Formula, Space group, Method, Result
MgCs₂Br₄, "I4/mmm, No. 139", r2SCAN, theoretical electronic band gap 4.49 eV
TiHf₈ScN₁₂, "P2/m, No. 10", r2SCAN, total magnetic moment per atom 0.00 μB per atom
InF, Fm-3m, r2SCAN, total magnetic moment per atom 0.00 μB per atom
Ru2B3, P63/mmc, r2SCAN, total magnetic moment per atom 0.00 μB per atom